DFT results

HSE06 hybrid DFT run on wurtzite GaN in P6₃mc, Fe on the Ga site adjacent to a N interstitial, charge 0, spin 2, about Cs symmetry, nucleus: Ga with 4 N at 1.94 to 1.96 Å, 3.18 Å from the atom with the most spin (remark: the isotropic part lacks core polarization) finished: gallium-69 contact hyperfine constant = 3.67 MHz, ⁶⁹Ga anisotropic hyperfine parameter b (A∥ = a + 2b) = 0.78 MHz